First-principles data

Within r2SCAN, pyrochlore Ru2Lu2O7 (211) (remark: may be polar) is found to have a γ_surf of 1.8 J m⁻². Within r2SCAN, InBiS2 (101) [P21/m] is found to have a work function φ of 4.9 eV. Within r2SCAN, V40C16Cl [P1] (without spin polarization) is found to have a crystal density of 6.21 g cm⁻³, an atomisation energy per atom of 5.85 eV atom⁻¹ and a density of states at the Fermi level of 0.558 per eV per atom. Within r2SCAN, Ag2MgGeTe4 [I-42m] is found to have a bulk elastic modulus of 42 GPa. Within r2SCAN+U, orthorhombic MnCaO3 (100) (remark: with the NH3 split) is found to have an energy change upon NH3 adsorption on a metal or metalloid ion of -1.35 eV. Within r2SCAN, ZrSc4N4 [I4/m] is found to have a G-modulus of 125 GPa and a Young's modulus of elasticity of 303 GPa. Mg2Pt [I4/mcm] was studied in r2SCAN, where its magnetic moment per atom equals 0.0 μ_B/atom. Within r2SCAN, GeSi7 [P-43m] is found to have a hydrogenic donor binding energy of 29.2 meV, an orbit radius of a donor electron in the hydrogenic model of 20.5 Å and a static dielectric constant for point-charge screening of 12.0. Ti3GeC2 MAX phase was studied in r2SCAN, where its crystal density equals 5.42 g cm⁻³, its atomisation energy per atom equals 6.47 eV atom⁻¹ and its density of states at the Fermi level equals 0.326 per eV per atom. Measurements on it find a density of 5.6 g/cm³ (312 MAX phase). Rb5As2Br2 [C2/m] was studied in r2SCAN+rVV10, where its crystal density equals 3.59 g cm⁻³, its decomposition energy (negative if stable) equals 55 meV per atom, its atomisation energy per atom equals 2.59 eV atom⁻¹ and its density of states at the Fermi level equals 0.22 per eV per atom. Within r2SCAN+rVV10, Pb4Se3S [P4/mmm] is found to have an average volume per atom of 28 A^3/atom. Within r2SCAN+D4, HgAgBr3 (021) [C2/m] (remark: perhaps lowered by a distortion) is found to have a γ_surf of 0.1 J m⁻². Ni3Hf2Si (10-13) [P63/mmc] (without spin polarization) was studied in r2SCAN, where its γ_surf equals 2.3 J m⁻². CsCdNO3Cl2 (11-20) [P63/mmc] was studied in r2SCAN+rVV10, where its semilocal EA equals 3.32 eV and its ionisation energy I at the semilocal level equals 7.40 eV. hematite (Fe2O3) was studied in r2SCAN, where its computed smallest direct gap equals 1.54 eV. Experimentally, it has a smallest direct gap of 2.58 eV (corundum, photoelectrochemical spectral response). 1T-CrSe2 was studied in rev-vdW-DF2, where its crystal density equals 5.85 g cm⁻³, its decomposition energy (negative if stable) equals 29 meV per atom and its density of states at the Fermi level equals 0.57 per eV per atom. CaTi4N5 [I4/m] was studied in r2SCAN, where its enthalpy of formation equals -1.7 eV atom⁻¹. Within r2SCAN, ZnNi4La2Sb3 [P-4m2] is found to have a mean E_vac for a set of vacancies of 1.22 eV. Within r2SCAN+rVV10, Mg2Cs3Cl7 [I4/mmm] is found to have a crystal density of 3.37 g cm⁻³, a decomposition energy (negative if stable) of 5 meV per atom and an atomisation energy per atom of 3.61 eV atom⁻¹. Within r2SCAN, SnZnSbP (11-1) [Cc] (remark: may be polar) is found to have a γ_surf of 0.7 J m⁻². Within r2SCANh, trirutile MgBi2O6 is found to have a computed band gap of 1.0 eV. Experiment gives MgBi2O6 (P42/mnm) an optical gap of 1.61 eV (diffuse reflectance). Within r2SCAN, In2Sr3P4 [Pnnm] is found to have a G-modulus of 30 GPa and a Young's modulus of elasticity of 74 GPa. Within r2SCAN, Ta5Ga3 [I4/mcm] is found to have a r²SCAN ΔE_ads(H) of -1.34 eV. SrGaAsO [Cmcm] was studied in r2SCAN+rVV10, where its average volume per atom equals 19 A^3/atom. Within a hydrogen-like model (on r2SCAN+rVV10's band mass), a Cl dopant on a Se site in ZrSe2 [P-3m1] (remark: a hydrogen-like estimate) is found to have a depth of the defect donor level from the conduction band edge (HSE06 hybrid functional) of 0.01 eV and a distance of the deepest charge transition level from the closer band edge, calculated with HSE06 of 0.01 eV. Within r2SCAN, Co4Fe [I4/m] is found to have a largest atomic magnetic moment of 2.99 Bohr magnetons, a magnetization of 2.20 T, a Fermi-level spin polarization magnitude of 64 % and an energy gain of the FM state over the most stable alternative spin configuration of 318 meV per magnetic atom. Measurements on Fe0.2Co0.8 (alloy) find a saturation moment per atom of 1.95 μB. Within r2SCAN, Mn3Ni9Ga3Al [P4/mmm] is found to have a largest atomic magnetic moment of 3.63 Bohr magnetons, a magnetization of 0.95 T, a Fermi-level spin polarization magnitude of 4 % and an energy gain of the FM state over the most stable alternative spin configuration of 25 meV per magnetic atom. Within r2SCAN, La2O [P-3m1] is found to have an enthalpy of formation of -1.9 eV atom⁻¹. Ir5Mn (001) [P2/m] was studied in r2SCAN, where its γ_surf equals 2.1 J m⁻². Mg5Te4S [I-4m2] was studied in r2SCAN+rVV10, where its magnetic moment per atom equals 0.0 μ_B/atom. Within r2SCAN, Zn2SiSe4 [I-4] is found to have a crystal density of 4.84 g cm⁻³, a decomposition energy (negative if stable) of 23 meV per atom and an atomisation energy per atom of 3.22 eV atom⁻¹. Within r2SCAN, NiNbGe [Pnma] is found to have a magnetic moment per atom of 0.0 μ_B/atom.